First-principles data

Formula	Case	Functional	Remark	Length of the shortest cobalt–cobalt bond [angstrom]	Length of the longest cobalt–cobalt bond [angstrom]	Substrate–adsorbate bond distance d(Co–I) [angstrom]
adsorbate-free Co(0001)	surface Co atom (bonded to 9 Co, and to I of the adsorbate; 0.1 Å above the adsorbate-free surface's top heavy atom; one of 3 alike) beside reacted EtI (split into C2H5 (on Co) and I (on Co)), 1.19 nm⁻² coverage	r2SCAN+rVV10	other products may be lower	2.41	2.54	2.65